DFT results

| Crystal | Case | Theory | Remark | Result |
|---|---|---|---|---|
| glassy Ga2O3 | O atom (bonded to 3 Ga; 3.36 Å from the defect) at interstitial H (charge -1; as a hydroxyl; nearest metals Ga at 2.4 Å, Ga at 2.6 Å, Ga at 3.0 Å, Ga at 3.4 Å and Ga at 3.4 Å) | r²SCAN | such values missed their lab check; a learned potential made the glass; metals trap two of the electrons; includes a lasting rearrangement of the glass | quadrupole coupling C_Q of ¹⁷O 5.00 MHz; field-gradient asymmetry η 0.26 |
| a-In–Ga–Zn–O with cation ratio In:Ga:Zn = 1:4:1 | O atom (bonded to 2 Ga and 1 Zn; 3.02 Å from the defect) at an O vacancy holding one H (charge +1; as H on metal; the missing O was bonded to 1 In and 2 Ga; nearest metals Ga at 2.1 Å, In at 2.5 Å, Ga at 2.6 Å, Ga at 3.2 Å and Ga at 3.4 Å) | LAK on r2SCAN geometries | such values missed their lab check; a learned potential made the glass | quadrupole coupling C_Q of ¹⁷O 4.50 MHz |
| a-In–Ga–Zn–O with cation ratio In:Ga:Zn = 1:2:1 | O atom (bonded to 1 Ga and 3 Zn at 1.89 to 2.12 Å), pristine structure from quench run 5 | HSE06 on r2SCAN geometries | such values missed their lab check; a learned potential made the glass | quadrupole coupling C_Q of ¹⁷O -3.37 MHz |
| a-In–Ga–Zn–O with cation ratio In:Ga:Zn = 1:3:6 | O atom (bonded to 2 Ga and 2 Zn; 2.62 Å from the defect) at an O vacancy holding one H (charge +1; as H on metal; the missing O was bonded to 1 Ga and 3 Zn; nearest metals Ga at 1.8 Å, Zn at 2.0 Å, Zn at 2.3 Å, Zn at 2.8 Å and Ga at 3.4 Å) | r²SCAN | such values missed their lab check; a learned potential made the glass | quadrupole coupling C_Q of ¹⁷O -2.35 MHz; field-gradient asymmetry η 0.55 |
| amorphous In-Ga-O with In:Ga = 2:1 | O atom (bonded to 2 In and 1 Ga at 1.85 to 2.14 Å) (the higher in coupling of 2 such), pristine structure from quench run 4 | r²SCAN | such values missed their lab check; a learned potential made the glass | quadrupole coupling C_Q of ¹⁷O 4.84 MHz; field-gradient asymmetry η 0.40 |
| glassy In2O3 | O atom (bonded to 4 In at 2.08 to 2.43 Å), pristine structure from quench run 6 | HSE06 on r2SCAN geometries | such values missed their lab check; a learned potential made the glass | quadrupole coupling C_Q of ¹⁷O 3.58 MHz |
| a-In–Ga–Zn–O with cation ratio In:Ga:Zn = 10:1:1 | O atom (bonded to 2 In and 1 Ga; 3.17 Å from the defect) at an O vacancy (charge 0; the missing O was bonded to 2 In, 1 Ga and 1 Zn; nearest metals In at 1.4 Å, Ga at 1.7 Å, In at 2.5 Å, Zn at 2.6 Å and In at 3.5 Å) | LAK on r2SCAN geometries | such values missed their lab check; a learned potential made the glass | quadrupole coupling C_Q of ¹⁷O -3.68 MHz |
| a-In–Ga–Zn–O with cation ratio In:Ga:Zn = 2:3:1 | O atom (bonded to 1 In and 2 Ga; 3.29 Å from the defect) at an O vacancy holding one H (charge +1; as H on metal; the missing O was bonded to 2 In and 2 Ga; nearest metals Ga at 1.9 Å, Ga at 2.4 Å, In at 2.4 Å, In at 2.8 Å and In at 3.4 Å) | r²SCAN | such values missed their lab check; a learned potential made the glass | quadrupole coupling C_Q of ¹⁷O 5.49 MHz; field-gradient asymmetry η 0.52 |
| amorphous In-Zn-O with In:Zn = 1:5 | O atom (bonded to 1 In and 3 Zn; 2.95 Å from the defect) at an O vacancy (charge +2; the missing O was bonded to 2 In and 2 Zn; nearest metals In at 2.2 Å, Zn at 2.2 Å, In at 2.4 Å, Zn at 2.5 Å and Zn at 3.2 Å) | r²SCAN | such values missed their lab check; a learned potential made the glass; the structure isn't a minimum in HSE06 | quadrupole coupling C_Q of ¹⁷O -1.79 MHz; field-gradient asymmetry η 0.34 |
| amorphous Ga-Zn oxide (Ga:Zn = 1:2) | O atom (bonded to 1 Ga and 2 Zn; 2.98 Å from the defect) (the higher in coupling of 2 such) at an O vacancy with one H 4.0 Å away (charge -1; as H on metal; the missing O was bonded to 1 Ga and 2 Zn; the metals nearest to the vacant site are Zn at 1.4 Å, Zn at 1.7 Å, Ga at 2.1 Å, Ga at 3.1 Å and Zn at 3.2 Å) | r²SCAN | such values missed their lab check; a learned potential made the glass; metals trap two of the electrons, and in HSE06 such forms are almost never as stable as charge +1 | quadrupole coupling C_Q of ¹⁷O 4.17 MHz; field-gradient asymmetry η 0.55 |
| amorphous In-Ga-Zn oxide (In:Ga:Zn = 4:1:1) | O atom (bonded to 2 In and 1 Ga; 2.84 Å from the defect) at interstitial H (charge -1; as H on metal; nearest metals Zn at 1.7 Å, In at 1.8 Å, Ga at 2.8 Å, In at 3.3 Å and In at 3.4 Å) | LAK on r2SCAN geometries | such values missed their lab check; a learned potential made the glass; usually not the lowest form at this charge | quadrupole coupling C_Q of ¹⁷O 4.26 MHz |
| a-In–Ga–Zn–O with cation ratio In:Ga:Zn = 3:1:1 | O atom (bonded to 4 In; 3.57 Å from the defect) at an O vacancy with one H 2.2 Å away (charge -1; as H on metal; the missing O was bonded to 4 In; the metals nearest to the vacant site are In at 1.8 Å, In at 2.0 Å, In at 2.4 Å, In at 2.6 Å and In at 3.7 Å) | LAK on r2SCAN geometries | such values missed their lab check; a learned potential made the glass; it may ionize in a larger cell; metals trap two of the electrons, and in HSE06 such forms are almost never as stable as charge +1 | quadrupole coupling C_Q of ¹⁷O -1.83 MHz |
| a-In–Ga–Zn–O with cation ratio In:Ga:Zn = 2:1:3 | O atom (bonded to 1 In, 1 Ga and 2 Zn; 2.52 Å from the defect) at an O vacancy holding one H (charge -1; as H on metal; the missing O was bonded to 2 In and 2 Zn; nearest metals Zn at 1.7 Å, In at 1.8 Å, Zn at 2.0 Å, In at 2.4 Å and In at 3.5 Å) | r²SCAN | such values missed their lab check; a learned potential made the glass; it may ionize in a larger cell; metals trap two of the electrons, and in HSE06 such forms are almost never as stable as charge +1 | quadrupole coupling C_Q of ¹⁷O -2.81 MHz; field-gradient asymmetry η 0.62 |
| InGaZnO4 (amorphous, low density, 4.75 g/cm³) | O atom (bonded to 1 In and 2 Ga; 2.98 Å from the defect) at an O vacancy with one H 4.3 Å away (charge +1; as H on metal; the missing O was bonded to 2 In and 1 Ga; the metals nearest to the vacant site are Ga at 1.9 Å, In at 2.4 Å, In at 2.9 Å, Zn at 3.3 Å and Zn at 4.0 Å) | r²SCAN | such values missed their lab check; a learned potential made the glass | quadrupole coupling C_Q of ¹⁷O 4.81 MHz; field-gradient asymmetry η 0.19 |
| amorphous In-Ga-O with In:Ga = 3:1 | O atom (bonded to 1 In and 2 Ga; 2.90 Å from the defect) at an O vacancy holding one H (charge +1; as H on metal; the missing O was bonded to 2 In and 2 Ga; nearest metals Ga at 1.9 Å, In at 2.3 Å, Ga at 2.4 Å, In at 2.5 Å and Ga at 3.4 Å) | HSE06 on r2SCAN geometries | such values missed their lab check; a learned potential made the glass; the structure isn't a minimum in HSE06; includes a lasting rearrangement of the glass | quadrupole coupling C_Q of ¹⁷O 3.94 MHz |
| amorphous In-Ga-O with In:Ga = 1:5 | O atom (bonded to 3 Ga; 3.05 Å from the defect) at interstitial H (charge -1; as H on metal; nearest metals Ga at 1.5 Å, Ga at 2.3 Å, Ga at 2.9 Å, Ga at 3.3 Å and In at 3.4 Å) | r²SCAN | such values missed their lab check; a learned potential made the glass; usually not the lowest form at this charge | quadrupole coupling C_Q of ¹⁷O 4.55 MHz; field-gradient asymmetry η 0.53 |
| a-In–Ga–Zn–O with cation ratio In:Ga:Zn = 1:1:2 | O atom (bonded to 2 Ga and 1 Zn; 3.37 Å from the defect) at interstitial H (charge -1; as H on metal; nearest metals Zn at 1.7 Å, Ga at 1.7 Å, Zn at 2.6 Å, Ga at 3.2 Å and In at 3.3 Å) | LAK on r2SCAN geometries | such values missed their lab check; a learned potential made the glass; usually not the lowest form at this charge; includes a lasting rearrangement of the glass | quadrupole coupling C_Q of ¹⁷O 4.95 MHz |
| amorphous In-Zn oxide (In:Zn = 1:3) | O atom (bonded to 1 In and 3 Zn; 2.97 Å from the defect) at an O vacancy (charge 0; the missing O was bonded to 1 In and 3 Zn; nearest metals In at 1.7 Å, Zn at 1.8 Å, Zn at 2.1 Å, Zn at 2.5 Å and In at 3.3 Å) | LAK on r2SCAN geometries | such values missed their lab check; a learned potential made the glass; it may ionize in a larger cell | quadrupole coupling C_Q of ¹⁷O 4.24 MHz |
| amorphous Ga-Zn-O with Ga:Zn = 1:5 | O atom (bonded to 1 Ga and 2 Zn; 1.61 Å from the defect) at interstitial H (charge +1; as a hydroxyl; nearest metals Ga at 2.4 Å, Zn at 2.4 Å, Zn at 2.5 Å, Ga at 2.6 Å and Zn at 2.7 Å) | HSE06 on r2SCAN geometries | such values missed their lab check; a learned potential made the glass | quadrupole coupling C_Q of ¹⁷O 3.62 MHz |
| a-In–Ga–Zn–O with cation ratio In:Ga:Zn = 3:2:1 | O atom (bonded to 2 In and 1 Ga; 3.24 Å from the defect) at an O vacancy (charge 0; the missing O was bonded to 3 In; nearest metals In at 1.7 Å, In at 2.0 Å, In at 2.3 Å, Ga at 3.0 Å and Ga at 3.5 Å) | LAK on r2SCAN geometries | such values missed their lab check; a learned potential made the glass | quadrupole coupling C_Q of ¹⁷O 5.55 MHz |
| amorphous In-Zn oxide (In:Zn = 1:2) | O atom (bonded to 1 In and 3 Zn; 3.08 Å from the defect) at an O vacancy with one H 3.9 Å away (charge -1; as H on metal; the missing O was bonded to 1 In and 3 Zn; the metals nearest to the vacant site are In at 1.7 Å, Zn at 1.8 Å, In at 2.4 Å, In at 2.5 Å and Zn at 3.2 Å) | HSE06 on r2SCAN geometries | such values missed their lab check; a learned potential made the glass; it may ionize in a larger cell; metals trap two of the electrons, and in HSE06 such forms are almost never as stable as charge +1; includes a lasting rearrangement of the glass | quadrupole coupling C_Q of ¹⁷O 2.44 MHz |
| amorphous Ga-Zn-O with Ga:Zn = 1:1 | O atom (bonded to 1 Ga and 2 Zn; 2.89 Å from the defect) at an O vacancy with one H 2.2 Å away (charge -1; as H on metal; the missing O was bonded to 2 Ga and 2 Zn; the metals nearest to the vacant site are Ga at 1.4 Å, Ga at 1.6 Å, Zn at 2.1 Å, Zn at 2.6 Å and Zn at 2.7 Å) | r²SCAN | such values missed their lab check; a learned potential made the glass; metals trap two of the electrons | quadrupole coupling C_Q of ¹⁷O -4.25 MHz; field-gradient asymmetry η 0.65 |
| amorphous In-Zn-O with In:Zn = 2:1 | O atom (bonded to 2 In and 1 Zn; 2.85 Å from the defect) at interstitial H (charge -1; as H on metal; nearest metals Zn at 1.7 Å, In at 1.9 Å, Zn at 2.8 Å, Zn at 3.0 Å and Zn at 3.4 Å) | LAK on r2SCAN geometries | such values missed their lab check; a learned potential made the glass; usually not the lowest form at this charge; includes a lasting rearrangement of the glass | quadrupole coupling C_Q of ¹⁷O 4.72 MHz |
| amorphous In-Ga-O with In:Ga = 1:2 | O atom (bonded to 2 In and 1 Ga at 1.89 to 2.10 Å), pristine structure from quench run 5 | HSE06 on r2SCAN geometries | such values missed their lab check; a learned potential made the glass | quadrupole coupling C_Q of ¹⁷O 5.24 MHz |